Compound  Space group  Case  Theory  Result
NiFeCeSi  Cmcm  -  PET-OMat-S (machine-learned potential)  lowest zone-center optical phonon frequency (negative if imaginary) 75.95 1/cm
K2CdSiSe4  I-4  Bi substituting for Cd, 1 in 4  DFT (PBE)  net spin magnetisation per cell 1 μB; max. atomic spin moment ms 0.279 μB